DFT results

Calculations on SnS-type Si$_2$SeTe monolayer, SiSe side up and SiTe side down (in a form with the cell's two metals shifted opposite ways, on the polar form's lattice) with r2SCAN meta-GGA (remark: not checked against measurements; the gap closes away from the polar form, so it's sensitive to the k-mesh) yield a ΔE vs. the polar structure of 325.29 meV per 4-atom cell.
With r2SCAN meta-GGA, we obtain for PbSnSeTe in SnS-type monolayer form, Sn and Te up, Pb and Se down (PE phase, fully optimized cell) (remark: not checked against measurements) a ΔE vs. the polar structure of 6.54 meV per 4-atom cell.
Calculations on SnS-type Sn$_2$SSe monolayer, SnS side up and SnSe side down (diagonally polarized form, fully relaxed) with r2SCAN meta-GGA (remark: not checked against measurements) yield a ΔE vs. the polar structure of 43.85 meV per 4-atom cell.
Calculations on an SnS-type monolayer of PbSnSSe (Sn and S above, Pb and Se below) (in a form with no polar shift, on its own relaxed lattice) with DFT-LDA (remark: not checked against measurements) yield a ΔE vs. the polar structure of 22.67 meV per 4-atom cell.
With r2SCAN+rVV10, we obtain for an SnS-type monolayer of Pb2STe (Pb and S above, Pb and Te below) (in a form with the polar displacement turned along the zigzag axis, on the polar form's lattice) (remark: not checked against measurements) a ΔE vs. the polar structure of 39.22 meV per 4-atom cell.
Calculations on SnSiSSe in SnS-type monolayer form, Si and S up, Sn and Se down (paraelectric phase, on the ferroelectric lattice) with r2SCAN+rVV10 (remark: not checked against measurements; the gap closes away from the polar form, so it's sensitive to the k-mesh) yield a ΔE vs. the polar structure of 1104.74 meV per 4-atom cell.